Within r²SCAN+rVV10, a substitutional tin impurity at the lead site (4-fold site) in Pb7F12Br2 (P-6) (1 in every 14 substituted) is found to have a substitutional energy of 0.52 eV. Within r²SCAN, a substitutional arsenic impurity at the silicon site in PdTiSi (Pnma) (1 in every 16 substituted) is found to have a substitutional energy of 0.08 eV.